DFT results

Task: estimate the GFN1-xTB (tight binding) result for a Ta_W center in NbWS2Se2 in #156 (1 in every 4 substituted).
Answer: density of states N(E) averaged over approximately EF ± 0.4 eV 0.690 states/eV per atom

Q: What does r2SCAN meta-GGA give for W2CrReO12 in #139?
A: The density of states N(E) averaged over approximately EF ± 0.4 eV is 0.219 states/eV per atom.